First-principles data

compound  space group  case  theory  result
Pd4Al  I4/m  -  DFT-LDA  DOS within ~0.2 eV of EF 0.549 states/eV per atom
MoCo4Al5  P4/mmm  -1.2% biaxial strain in the (001) plane  r2SCAN+SOC  DOS within ~0.2 eV of EF 0.527 states/eV per atom; elastic strain energy 1.747 meV per atom; direction-averaged in-plane stress σip (positive for tension) -1.593 GPa